Calculated properties

At the RPBE on rescaled PBEsol geometries level, the solute Ag on the (111) surface of Co (space group Fm3̄m, cubic) (Ag adatom in a terrace hcp hollow of the unreconstructed stepped (332) surface, 11.3 Å terraces separated by close-packed B steps with triangular microfacets, one adatom per 7.3 Å of step) shows a magnetic moment of Ag of 0.0 μB.